Simulation summary

| Formula | Case | Method | Result |
|---|---|---|---|
| the second intermediate in the aqueous cleavage of the Si-N bond of Si(OSiH3)2(NH2)-NHSiH3 (a cluster model of silicon oxynitride) by HF with H3PO4 | 3 further explicit waters, etchant at 1 mol/L, its parts already together, associative path; at this point: adduct | B3LYP-D4/C-PCM | Si–N distance to the leaving group 1.965 Å |
| gas-phase reaction SiCl(CH3)2(NH2) + NH3 → SiCl(CH3)(NH2)2 + CH4 | - | ωB97X-D3(BJ) | newly formed Si–N bond distance in product 1 1.70 Å; Mayer bond index for the Si-N bond formed in the first product 1.24; Si Hirshfeld charge (first product) 0.43 e; distance between the newly bonded H and C atoms in the second product 1.10 Å; Mayer bond order of the new H-C bond in the second product 1.00 |
| the first intermediate in the aqueous cleavage of the Si-N bond of Si(CH3)(NH2)2-NHSiH3 (a cluster model of SiCN) by HO2⁻ (keeping its O-O bond) | 3 further explicit waters, etchant at 1 mol/L, associative path; at this point: adduct | B3LYP-D4/C-PCM | Si–N distance to the leaving group 1.759 Å; new-bond length d(Si–O) 2.017 Å; angle between the newly bound group and the leaving group at the reaction center 86 degrees |
| intermediate in the aqueous cleavage of the Si-N bond of SiH(OH)2-NHSiH3 (a cluster model of silicon nitride) by H3PO4 with H3O⁺ | 3 further explicit waters, etchant at 1 mol/L, its parts already together, associative path; at this point: adduct | B3LYP-D4/C-PCM | Si–N distance to the leaving group 1.998 Å |